DFT results

| Formula | Space group | Theory | Remark | Spin-summed Fermi surface area [Å⁻²] | Mean Fermi velocity vF [×10⁵ m/s] | DOS at EF [states/(eV atom)] |
|---|---|---|---|---|---|---|
| rhenium cobalt boride (ReCoB) | #62 | TASK | not checked against measurements; the lattice has imaginary phonons at 295 K in one or more functionals | 22.8 | 2.53 | 0.600 |
| MoPt2-type WPt2 | - | GGA-PBEsol | not checked against measurements | 35.0 | 6.53 | 0.563 |
| Pd-Be compound Pd3Be | #63 | LAK | not checked against measurements | 25.7 | 7.51 | 0.283 |
| Li-Ir compound LiIr3 | #44 | r2SCAN + SOC | not checked against measurements | 36.1 | 5.52 | 0.649 |